First-principles data

Crystal  Symmetry  Case  Functional  Remark  Result
Al$_{3}$V$_{5}$  I$\bar{4}$m2  -  optPBE-vdW  doubtful: it includes the strain energy of another functional's geometry  formation energy from the elements -0.16 eV/atom
AlScGa$_{4}$Y$_{2}$N$_{8}$  Amm2  -  r2SCAN  doubtful  harmonic average of the effective mass of holes over crystal directions 2.162 m_e
Zn$_{4}$Pt$_{5}$Zr  P4/mmm  neutral native Pt interstitial (Pt$_{\mathrm{i}}$), relative to the pure elements, supercell of 40 atoms  PET-OMat-S (machine-learned potential)  -  formation enthalpy 4.11 eV
Al$_{7}$GaP$_{7}$As  Cm  -  HSE06  -  calculated widest gap in the density of states around E$_{F}$ 2.216 eV; calculated energy gap between occupied and unoccupied states 2.216 eV
Ti6CSb2  P-62m  neutral Sb interstitial, 27-atom cell, from the pure elements  optPBE-vdW  doubtful: it includes the strain energy of another functional's geometry  formation enthalpy 1.72 eV
Bi$_{2}$CuPd$_{9}$  P4/mmm  Co-on-Pd substitution (Co$_{\mathrm{Pd}}$) (site 4 of 4), 1/18 substitution  TM  -  N(E) within ~0.4 eV of E$_{F}$ 0.584 states/eV per atom; spin polarization near the Fermi level -14.18 %; total magnetization of the cell 2.78 μB; largest atomic spin magnetic moment 2.024 μB
AlCu$_{2}$Ba  -  slab model of the (11$\bar{2}$0) surface, approximately 13 Å thick, indexed in the ordered unit cell, with La on the outermost Ba sites  r2SCAN  -  N(E) within ~0.2 eV of E$_{F}$ 0.662 states/eV per atom
2H-tantalum(IV) selenide  -  Ru-on-Ta substitution (Ru$_{\mathrm{Ta}}$), 1/8 substitution  r2SCAN+D3(BJ)  -  unit-cell edge length a 3.424 Å; lattice parameter c 12.96 Å; average nearest-neighbor distance at the 6-coordinate dopant site 2.535 Å; change in average atomic volume -1.396 %
WTa$_{2}$Si$_{2}$  P4/mbm  neutral W vacancy defect (Vac$_{\mathrm{W}}$), 30-atom host supercell  r2SCAN  -  N(E) within ~0.4 eV of E$_{F}$ 0.499 states/eV per atom
Al$_{3}$InP$_{3}$Sb  R3m  neutral In vacancy defect (Vac$_{\mathrm{In}}$), relative to the pure elements, supercell of 32 atoms  MS1  -  formation enthalpy 3.79 eV
dimagnesium silicide  Pnma  Sn-on-Si substitution (Sn$_{\mathrm{Si}}$), 1/16 substitution  PBEsol  -  substitution energy E$_{sub}$ -0.08 eV
Zr2N2O  I4/mmm  (100) surface, 10.0 Å film  r2SCAN+rVV10  -  γ$_{surf}$ 1.25 J m⁻²
MnMgRb$_{2}$F$_{6}$  Fm$\bar{3}$m  neutral Li interstitial (Li$_{\mathrm{i}}$), 40-atom host supercell  PBEsol+U  doubtful: the moment doesn't fit the electron count, so bands are partly filled on this k-mesh  total magnetization of the cell 20.48 μB; largest atomic spin magnetic moment 4.736 μB
Zn$_{2}$Co$_{3}$Nb$_{2}$(10$\bar{1}$1)  R$\bar{3}$m  film 10.7 angstroms in thickness  r2SCAN  -  work function φ 3.55 eV
L12 Ir$_{3}$Nb(311)  -  film 5.9 angstroms in thickness  PBEsol  -  calculated band gap 0.00 eV
La4Ag2As4SO  Cm  -  SevenNet-0 (machine-learned potential)  -  formation energy from the elements -1.43 eV/atom
Sn$_{2}$Au$_{3}$Sb  -  slab model of the (110) surface, approximately 13 Å thick, indexed in the ordered unit cell, with Ge on the outermost Sn sites  HSE06  doubtful  N(E) within ~0.2 eV of E$_{F}$ 0.341 states/eV per atom
Ga$_{2}$Ti$_{3}$N  P4$_{1}$32  P-on-N substitution (P$_{\mathrm{N}}$), 1/4 substitution  BEEF-vdW  -  substitution energy E$_{sub}$ 1.46 eV
Cu$_{2}$Pd$_{5}$Sb  Fmmm  Ni-on-Cu substitution (Ni$_{\mathrm{Cu}}$), 1/8 substitution  PBEsol  -  N(E) within ~0.4 eV of E$_{F}$ 0.669 states/eV per atom; spin polarization near the Fermi level -11.95 %; total magnetization of the cell 0.942 μB; largest atomic spin magnetic moment 0.635 μB
InAuHf  P$\bar{6}$m2  -  r2SCAN  -  formation energy from the elements -0.35 eV/atom
Cr$_{2}$Ti$_{2}$C$_{3}$  C2/m  -  r2SCAN  -  mean atomic volume 10.4 Å³/atom
Al$_{3}$Pt$_{4}$La  C2/m  -  rSCAN  -  N(E) within ~0.4 eV of E$_{F}$ 0.273 states/eV per atom
FeTa$_{4}$P  P4/mcc  neutral Fe vacancy defect (Vac$_{\mathrm{Fe}}$), 24-atom host supercell  vdW-DF2  -  N(E) within ~0.4 eV of E$_{F}$ 0.869 states/eV per atom
ytterbium dibromide(110)  Pbcn  film 10.1 angstroms in thickness  PBEsol  -  γ$_{surf}$ 0.20 J m⁻²